DFT results

RPBE on rescaled r²SCAN geometries gives a suspended (100)-oriented film, 1.16 nm in thickness, of TaP (tantalum phosphide) [I4<sub>1</sub>md, tetragonal] (number of atomic layers N = 7) (remark: not checked against measurements) an excess energy over the bulk crystal (0 K) of 0.438 eV/atom and an excess energy per nominal surface area (0 K) of 2.55 J/m².

PW6B95-D3(BJ)//ωB97X-D3(BJ) predicts that the gas-phase RhH(CO)4···AlCl3 adduct formed prior to ligand exchange to RhCl(CO)4 and AlHCl2 (total electron spin 0) (remark: not checked against measurements) has an enthalpy at 298 K relative to the separated reactants of -62.5 kJ/mol.

rev-vdW-DF2 gives cyclo[CH<sub>2</sub>CH<sub>2</sub>CHCHCH<sub>2</sub>CHCHCH]* + O* → cyclo[CCH<sub>2</sub>CH<sub>2</sub>CHCHCH<sub>2</sub>CHCH]* + OH* on Rh(211) a C-H distance in the transition state (breaking bond) of 1.53 Å, a H-O distance in the transition state (forming bond) of 1.15 Å, a magnitude of the transition state's imaginary frequency (rigid slab) of 1135 cm-1, a net Bader charge on the adsorbate in the transition state of -0.79 e and a zero-point correction to the forward barrier of -0.21 eV.

rev-vdW-DF2 predicts that SiO adsorbed on the Mo(321) surface has a shortest bond from adsorbate O to surface Mo of 2.15 Å, a shortest bond from adsorbate Si to surface Mo of 2.49 Å and a O-Si bond length within the adsorbate of 1.74 Å.

B2GP-PLYP-D3(BJ)//ωB97X-D3(BJ) predicts that the production of OCH<sub>2</sub>CF<sub>3</sub>⁻ plus SiF<sub>3</sub> by dissociative attachment of a free electron to vapor-phase SiF<sub>3</sub>(OCH<sub>2</sub>CF<sub>3</sub>) (remark: not checked against measurements) has a thermochemical threshold energy at 0 K of 2.88 eV.

PBE0-D3(BJ)//ωB97X-D3(BJ) predicts that gaseous Rh(PF3)⁺ (triplet, cation of: (trifluorophosphine)rhodium) (remark: the singlet is spin-contaminated, so the true gap is probably about twice this) has an electronic energy of the singlet relative to the triplet of 0.25 eV.

ωB97M-V/SMD//B3LYP-D4 with 12 explicit outer waters and a learned potential's vibrations gives the aqueous conversion of [SiO(H2SiO4)(H3SiO4)(OH)]²⁻ (tetrahedral, singlet, ligand bound by 2 O, protonated at O ×5) to [Si(H2SiO4)2(OH)2]²⁻ (tetrahedral, singlet, ligand bound by 2 O, protonated at O ×4) (balanced by liquid water; ligand, in any protonation state: silicate) (remark: not checked against measurements; unsure by about 10 kJ/mol) a standard Gibbs energy change at 25 °C of 5.0 kJ/mol.

r²SCAN-D4//ωB97X-D3(BJ) predicts that the MoOF<sub>4</sub>···B(OH)(OSiH<sub>3</sub>)<sub>2</sub> precursor complex for gas-phase conversion to MoO(OB(OSiH<sub>3</sub>)<sub>2</sub>)F<sub>3</sub> and HF (singlet; second reactant: a molecular model of boron's hydroxyl; surface modeled: silica) (remark: not checked against measurements) has an enthalpy at 298 K relative to the separated reactants of -56.6 kJ/mol.

HSE06 gives vacant N site near the junction of Si<sub>3</sub>N<sub>4</sub> with the (001) surface of Si (0.5 Å into the Si from interface 2, at a site bonded to 3 Si, Fermi level at the VBM of Si, against N2 molecules) (remark: one site in one model; probably a metastable form; not checked against measurements) a formation energy (charge 0) of 3.80 eV.

ωB97M-V//ωB97X-D3(BJ) predicts that the reaction InF(OH)<sub>2</sub>(g) + e⁻ → In(OH)<sub>2</sub>⁺(g) + F(g) + 2e⁻ (remark: not checked against measurements) has a thermochemical threshold energy at 0 K of 12.29 eV.

rev-vdW-DF2 predicts that CH2C adsorbed on Si-terminated PtSi(011) (axes b < a < c) (remark: the surface itself rearranges) has a shortest bond from adsorbate C to surface Si of 1.91 Å, a C-C bond length within the adsorbate of 1.34 Å and a C-H bond length within the adsorbate of 1.09 Å.

RPBE//rev-vdW-DF2 gives SiCl<sub>4</sub>(ads) → SiCl<sub>3</sub>(ads) + Cl(ads) on Si-terminated Mo<sub>3</sub>Si(110) (remark: not checked against measurements) a reaction energy (each species adsorbed separately) of -0.78 eV.

HSE06 on r²SCAN geometries gives an O atom (bonded to 3 In and 1 Zn; to 2 In and 1 Zn without the defect; 3.82 Å from the defect) at an O vacancy holding one H (charge -1; as H on metal; the missing O was bonded to 3 In and 1 Zn; nearest metals Zn at 1.6 Å, In at 2.1 Å, In at 2.2 Å, In at 3.6 Å and In at 3.7 Å) in a-InGaZnO (In:Ga:Zn = 4:1:1) (remark: such values missed their lab check; a learned potential made the glass; it may ionize in a larger cell; metals trap two of the electrons, and in HSE06 such forms are almost never as stable as charge +1; includes a lasting rearrangement of the glass) a quadrupole coupling C_Q of ¹⁷O of -2.17 MHz.

ωB97M-V/SMD//B3LYP-D4 with no outer waters predicts that the aqueous conversion of [Zn(HO2)(OH)(H2O)3] (distorted trigonal bipyramidal, singlet, ligand bound by 1 O, protonated at O) to [Zn(HO2)(OH)(H2O)2] (tetrahedral, singlet, ligand bound by 1 O, protonated at O) (balanced by liquid water; ligand, in any protonation state: peroxide) (remark: not checked against measurements) has a standard Gibbs energy change at 25 °C of -4.7 kJ/mol.

TASK on r²SCAN geometries gives the 4H polytype of SiC (P6₃mc) with phosphorus substituted for 6.25% of its silicon atoms (3.0×10²¹ dopants per cm³) (ordered array of neutral impurities on quasi-cubic (k) sites, 4 nearest-neighbor C, pure host's r2SCAN lattice, local symmetry 3m, spin-orbit coupling neglected) (remark: not checked against measurements; another form is close in energy, and other methods may prefer it) a shift on doping of the lowest level into which the conduction band edge splits of -0.291 eV, a spectral weight of the lowest level into which the conduction band edge splits of 30 %, a shift on doping of the second-lowest level into which the conduction band edge splits of -0.183 eV, a spectral weight of the second-lowest level into which the conduction band edge splits of 51 %, a shift on doping of the third-lowest level into which the conduction band edge splits of 0.123 eV and a spectral weight of the third-lowest level into which the conduction band edge splits of 15 %.

harmonic transition-state theory on RPBE//rev-vdW-DF2 gives the dissociation step *SiI<sub>2</sub>CH<sub>3</sub> → *CH<sub>3</sub> + *SiI<sub>2</sub> on the (111) facet of Cu (remark: the barrier may be too low, as DFT didn't follow the whole path) a log10 of the forward rate constant in s⁻¹ (200 °C) of -3.8, a log10 of the forward rate constant in s⁻¹ (300 °C) of -0.9, a log10 of the forward rate constant in s⁻¹ (400 °C) of 1.1 and a log10 of the backward rate constant in s⁻¹ (300 °C, per site at unit coverages) of -0.1.